Simulation summary

aqueous conversion of [Zn(C2H3N3)(H2O)5]²⁺ (octahedral, singlet, ligand bound by 1 ring N, protonated at ring N) to [Zn(C2H3N3)(H2O)4]²⁺ (trigonal bipyramidal, singlet, ligand bound by 1 ring N, protonated at ring N), balanced by liquid water; ligand, in any protonation state: 1,2,3-triazole
functional: PBE0-D3(BJ)/SMD//B3LYP-D4 with no outer waters
remark: not checked against measurements
standard Gibbs energy change at 25 °C: 6.3 kJ/mol

the aqueous conversion of [Ru(HO2)2(H2O)4]²⁺ (octahedral, singlet, ligand bound by 2 O, protonated at O ×2) to [Ru(HO2)2(H2O)4]²⁺ (octahedral, triplet, ligand bound by 2 O, protonated at O ×2), ligand, in any protonation state: peroxide
functional: PBE0-D3(BJ)/SMD//B3LYP-D4 with no outer waters
remark: not checked against measurements
standard Gibbs energy change at 25 °C: 13.3 kJ/mol

aqueous conversion of [Te(OH)3(H2O)2]⁺ (distorted square pyramidal, singlet) to [Te(OH)3(H2O)3]⁺ (octahedral, singlet), reaction balanced with liquid water
functional: LC-ωPBE-D3(BJ)/SMD//B3LYP-D4 with no outer waters
remark: not checked against measurements
standard Gibbs energy change at 25 °C: 8.2 kJ/mol

aqueous conversion of [Ga(NO2)(H2O)5]²⁺ (octahedral, singlet, ligand bound by 1 O) to [Ga(NO2)(H2O)4]²⁺ (capped octahedral, singlet, ligand bound by 1 N and 2 O), balanced by liquid water; ligand, in any protonation state: nitrite
functional: r2SCAN-D4/SMD//B3LYP-D4 with no outer waters
remark: not checked against measurements
standard Gibbs energy change at 25 °C: 9.8 kJ/mol

aqueous conversion of [Cu(C7H3NO4)(H2O)2] (square pyramidal, doublet, ligand bound by 2 carboxyl O and 1 ring N) to [Cu(C7H3NO4)(H2O)] (square planar, doublet, ligand bound by 2 carboxyl O and 1 ring N), balanced by liquid water; ligand, in any protonation state: dipicolinate
functional: ωB97M-V/SMD//B3LYP-D4 with no outer waters
remark: not checked against measurements
standard Gibbs energy change at 25 °C: 7.4 kJ/mol

the aqueous conversion of [Zn(C6H6O7)(H2O)3] (octahedral, singlet, ligand bound by 1 alcohol OH and 2 carboxyl O, protonated at carboxyl O and coordinated alcohol O) to [Zn(C6H6O7)(H2O)5] (octahedral, singlet, ligand bound by 1 carboxyl O, protonated at alcohol O and carboxyl O), balanced by liquid water; ligand, in any protonation state: citrate
functional: ωB97M-V/SMD//B3LYP-D4 with no outer waters
remark: not checked against measurements
standard Gibbs energy change at 25 °C: 11.7 kJ/mol

aqueous conversion of [Ga(H2P2O7)(H2O)4]⁺ (octahedral, singlet, ligand bound by 2 phosphoryl O, protonated at phosphoryl O ×2) to [Ga(H2P2O7)(H2O)5]⁺ (octahedral, singlet, ligand bound by 1 phosphoryl O, protonated at phosphoryl O ×2), balanced by liquid water; ligand, in any protonation state: pyrophosphate
functional: ωB97M-V/SMD//B3LYP-D4 with no outer waters
remark: not checked against measurements
standard Gibbs energy change at 25 °C: 14.5 kJ/mol

the aqueous conversion of [Zn(C10H12N2O8)]²⁻ (distorted octahedral, singlet, ligand bound by 2 amine N and 4 carboxyl O) to [Zn(C10H12N2O8)(H2O)]²⁻ (octahedral, singlet, ligand bound by 2 amine N and 3 carboxyl O), balanced by liquid water; ligand, in any protonation state: ethylenediaminetetraacetate
functional: LC-ωPBE-D3(BJ)/SMD//B3LYP-D4 with no outer waters
remark: not checked against measurements
standard Gibbs energy change at 25 °C: 20.5 kJ/mol

aqueous conversion of [Ni(C6H6O7)(H2O)3] (octahedral, triplet, ligand bound by 1 alcohol OH and 2 carboxyl O, protonated at carboxyl O and coordinated alcohol O) to [Ni(C6H6O7)(H2O)4] (octahedral, triplet, ligand bound by 1 alcohol OH and 1 carboxyl O, protonated at carboxyl O and coordinated alcohol O), balanced by liquid water; ligand, in any protonation state: citrate
functional: ωB97M-V/SMD//B3LYP-D4 with no outer waters
remark: not checked against measurements
standard Gibbs energy change at 25 °C: 19.8 kJ/mol

the aqueous conversion of [MoO2(C4H5O6)(OH)(H2O)] (octahedral, singlet, ligand bound by 1 alcohol OH and 1 carboxyl O, protonated at alcohol O, carboxyl O and coordinated alcohol O) to [MoO2(C4H5O6)(OH)(H2O)] (octahedral, singlet, ligand bound by 1 alcohol O and 1 carboxyl O, protonated at alcohol O and carboxyl O ×2), ligand, in any protonation state: L-tartrate
functional: ωB97M-V/SMD//B3LYP-D4 with 12 explicit outer waters and a learned potential's vibrations
remark: not checked against measurements; unsure by about 10 kJ/mol
standard Gibbs energy change at 25 °C: 22.0 kJ/mol

aqueous conversion of [Mn(C4H4O6)(H2O)3] (octahedral, sextet, ligand bound by 1 alcohol OH and 2 carboxyl O, protonated at alcohol O and coordinated alcohol O) to [Mn(C4H4O6)(H2O)5] (octahedral, sextet, ligand bound by 1 carboxyl O, protonated at alcohol O ×2), balanced by liquid water; ligand, in any protonation state: L-tartrate
functional: PBE0-D3(BJ)/SMD//B3LYP-D4 with no outer waters
remark: not checked against measurements
standard Gibbs energy change at 25 °C: 15.3 kJ/mol

aqueous conversion of [In(C8H5O4)(OH)(H2O)4]⁺ (octahedral, singlet, ligand bound by 1 carboxyl O, protonated at carboxyl O) to [In(C8H4O4)(H2O)5]⁺ (capped trigonal prismatic, singlet, ligand bound by 2 carboxyl O), balanced by liquid water; ligand, in any protonation state: phthalate
functional: ωB97M-V/SMD//B3LYP-D4 with 12 explicit outer waters and a learned potential's vibrations
remark: not checked against measurements; unsure by about 10 kJ/mol
standard Gibbs energy change at 25 °C: 37.0 kJ/mol

aqueous conversion of [Zr(H2PO2)(OH)3(H2O)2] (distorted octahedral, singlet, ligand bound by 1 O) to [Zr(H2PO2)(OH)3(H2O)] (trigonal bipyramidal, singlet, ligand bound by 1 O), balanced by liquid water; ligand, in any protonation state: hypophosphite
functional: LC-ωPBE-D3(BJ)/SMD//B3LYP-D4 with no outer waters
remark: not checked against measurements
standard Gibbs energy change at 25 °C: 21.9 kJ/mol

the aqueous conversion of [ScF2(H2O)4]⁺ (octahedral, singlet) to [ScF2(H2O)5]⁺ (pentagonal bipyramidal, singlet), balanced by liquid water
functional: LC-ωPBE-D3(BJ)/SMD//B3LYP-D4 with no outer waters
remark: not checked against measurements
standard Gibbs energy change at 25 °C: 26.1 kJ/mol

aqueous conversion of [TiO(C2H4O2)(H2O)4]²⁺ (distorted octahedral, singlet, ligand bound by 1 carboxyl O, protonated at carboxyl O) to [Ti(C2H4O2)(OH)2(H2O)3]²⁺ (octahedral, singlet, ligand bound by 1 carboxyl O, protonated at carboxyl O), balanced by liquid water; ligand, in any protonation state: acetate
functional: LC-ωPBE-D3(BJ)/SMD//B3LYP-D4 with no outer waters
remark: not checked against measurements
standard Gibbs energy change at 25 °C: 16.2 kJ/mol

aqueous conversion of [WO2(C9H6NO)(OH)(H2O)] (distorted octahedral, singlet, ligand bound by 1 phenolic O and 1 ring N) to [WO2(C9H6NO)(OH)] (trigonal bipyramidal, singlet, ligand bound by 1 phenolic O and 1 ring N), balanced by liquid water; ligand, in any protonation state: 8-hydroxyquinolinate
functional: ωB97M-V/SMD//B3LYP-D4 with no outer waters
remark: not checked against measurements
standard Gibbs energy change at 25 °C: 10.6 kJ/mol

aqueous conversion of [Mn(C4H4O6)(H2O)3] (octahedral, sextet, ligand bound by 1 alcohol OH and 2 carboxyl O, protonated at alcohol O and coordinated alcohol O) to [Mn(C4H4O6)(H2O)4] (octahedral, sextet, ligand bound by 2 carboxyl O, protonated at alcohol O ×2), balanced by liquid water; ligand, in any protonation state: L-tartrate
functional: LC-ωPBE-D3(BJ)/SMD//B3LYP-D4 with no outer waters
remark: not checked against measurements
standard Gibbs energy change at 25 °C: 13.8 kJ/mol

the aqueous conversion of [Zn(C5H8NO2)(H2O)4]⁺ (octahedral, singlet, ligand bound by 1 amine N and 1 carboxyl O) to [Zn(C5H8NO2)(H2O)2]⁺ (tetrahedral, singlet, ligand bound by 1 amine N and 1 carboxyl O), balanced by liquid water; ligand, in any protonation state: L-prolinate
functional: r2SCAN-D4/SMD//B3LYP-D4 with no outer waters
remark: not checked against measurements
standard Gibbs energy change at 25 °C: 23.1 kJ/mol

aqueous conversion of [Ru(NH2OH)(H2O)5]³⁺ (octahedral, doublet, ligand bound by 1 amine N, protonated at O on N) to [Ru(NH2OH)(H2O)5]³⁺ (octahedral, doublet, ligand bound by 1 O on N, protonated at amine N), ligand, in any protonation state: hydroxylamine
functional: ωB97M-V/SMD//B3LYP-D4 with 12 explicit outer waters and a learned potential's vibrations
remark: not checked against measurements; unsure by about 10 kJ/mol
standard Gibbs energy change at 25 °C: 4.0 kJ/mol

the aqueous conversion of [TiO(C2F3O2)(OH)(H2O)3] (octahedral, singlet, ligand bound by 1 carboxyl O) to [Ti(C2F3O2)(OH)3(H2O)2] (octahedral, singlet, ligand bound by 1 carboxyl O), balanced by liquid water; ligand, in any protonation state: trifluoroacetate
functional: ωB97M-V/SMD//B3LYP-D4 with 12 explicit outer waters and a learned potential's vibrations
remark: not checked against measurements; unsure by about 10 kJ/mol
standard Gibbs energy change at 25 °C: 10.0 kJ/mol

aqueous conversion of [Ru(C6H5O7)(H2O)3] (octahedral, doublet, ligand bound by 1 alcohol O and 2 carboxyl O, protonated at carboxyl O) to [Ru(C6H5O7)(H2O)4] (octahedral, doublet, ligand bound by 1 alcohol O and 1 carboxyl O, protonated at carboxyl O), balanced by liquid water; ligand, in any protonation state: citrate
functional: LC-ωPBE-D3(BJ)/SMD//B3LYP-D4 with no outer waters
remark: not checked against measurements
standard Gibbs energy change at 25 °C: 37.7 kJ/mol

aqueous conversion of [Nb(C4H4O6)(OH)3(H2O)] (octahedral, singlet, ligand bound by 1 alcohol O and 1 carboxyl O, protonated at alcohol O and carboxyl O) to [NbO(C4H4O6)(OH)(H2O)2] (octahedral, singlet, ligand bound by 1 alcohol O and 1 carboxyl O, protonated at alcohol O and carboxyl O), balanced by liquid water; ligand, in any protonation state: L-tartrate
functional: ωB97M-V/SMD//B3LYP-D4 with 12 explicit outer waters and a learned potential's vibrations
remark: not checked against measurements; unsure by about 10 kJ/mol
standard Gibbs energy change at 25 °C: 13.0 kJ/mol

the aqueous conversion of [Ga(OH)3(H2O)2] (trigonal bipyramidal, singlet) to [Ga(OH)3(H2O)] (tetrahedral, singlet), balanced by liquid water
functional: LC-ωPBE-D3(BJ)/SMD//B3LYP-D4 with no outer waters
remark: not checked against measurements
standard Gibbs energy change at 25 °C: -14.0 kJ/mol

aqueous conversion of [TiO(H3SiO4)2(H2O)3] (distorted octahedral, singlet, ligand bound by 2 O, protonated at O ×6) to [Ti(H3SiO4)2(OH)2] (tetrahedral, singlet, ligand bound by 2 O, protonated at O ×6), balanced by liquid water; ligand, in any protonation state: silicate
functional: LC-ωPBE-D3(BJ)/SMD//B3LYP-D4 with no outer waters
remark: not checked against measurements
standard Gibbs energy change at 25 °C: -21.7 kJ/mol

the aqueous conversion of [BiCl4(H2O)2]⁻ (octahedral, singlet) to [BiCl4(H2O)]⁻ (square pyramidal, singlet), balanced by liquid water
functional: ωB97M-V/SMD//B3LYP-D4 with no outer waters
remark: not checked against measurements
standard Gibbs energy change at 25 °C: -7.2 kJ/mol

aqueous conversion of [Ca(C2H4NO2)(H2O)5]⁺ (pentagonal bipyramidal, singlet, ligand bound by 2 carboxyl O) to [Ca(C2H4NO2)(H2O)7]⁺ (square antiprismatic, singlet, ligand bound by 1 carboxyl O), balanced by liquid water; ligand, in any protonation state: glycinate
functional: ωB97M-V/SMD//B3LYP-D4 with 12 explicit outer waters and a learned potential's vibrations
remark: not checked against measurements; unsure by about 10 kJ/mol
standard Gibbs energy change at 25 °C: 7.0 kJ/mol

the aqueous conversion of [Cu(C3H4N2)(H2O)2]⁺ (distorted T-shaped, singlet, ligand bound by 1 ring N, protonated at ring N) to [Cu(C3H4N2)(H2O)]⁺ (linear, singlet, ligand bound by 1 ring N, protonated at ring N), balanced by liquid water; ligand, in any protonation state: imidazole
functional: PBE0-D3(BJ)/SMD//B3LYP-D4 with no outer waters
remark: not checked against measurements
standard Gibbs energy change at 25 °C: -5.2 kJ/mol

aqueous conversion of [Sr(NH3)(H2O)8]²⁺ (tricapped trigonal prismatic, singlet) to [Sr(NH3)(H2O)6]²⁺ (capped trigonal prismatic, singlet), reaction balanced with liquid water
functional: LC-ωPBE-D3(BJ)/SMD//B3LYP-D4 with no outer waters
remark: not checked against measurements
standard Gibbs energy change at 25 °C: -13.5 kJ/mol

aqueous conversion of [VCl(OH)2(H2O)3] (octahedral, triplet) to [VCl(OH)2(H2O)2] (trigonal bipyramidal, triplet), reaction balanced with liquid water
functional: LC-ωPBE-D3(BJ)/SMD//B3LYP-D4 with no outer waters
remark: not checked against measurements
standard Gibbs energy change at 25 °C: 2.6 kJ/mol

aqueous conversion of [LaCl(OH)(H2O)7]⁺ (capped square antiprismatic, singlet) to [LaCl(OH)(H2O)6]⁺ (dodecahedral, singlet), reaction balanced with liquid water
functional: r2SCAN-D4/SMD//B3LYP-D4 with no outer waters
remark: not checked against measurements
standard Gibbs energy change at 25 °C: -5.7 kJ/mol

the aqueous conversion of [Fe(NO3)(H2O)5]²⁺ (pentagonal bipyramidal, sextet, ligand bound by 2 O) to [Fe(NO3)(H2O)4]²⁺ (octahedral, sextet, ligand bound by 2 O), balanced by liquid water; ligand, in any protonation state: nitrate
functional: ωB97M-V/SMD//B3LYP-D4 with no outer waters
remark: not checked against measurements
standard Gibbs energy change at 25 °C: 17.9 kJ/mol

aqueous conversion of [TiO(CH4N2O)(OH)2(H2O)2] (distorted octahedral, singlet, ligand bound by 1 carbonyl O) to [Ti(CH4N2O)(OH)4] (trigonal bipyramidal, singlet, ligand bound by 1 carbonyl O), balanced by liquid water; ligand, in any protonation state: urea
functional: r2SCAN-D4/SMD//B3LYP-D4 with no outer waters
remark: not checked against measurements
standard Gibbs energy change at 25 °C: -14.5 kJ/mol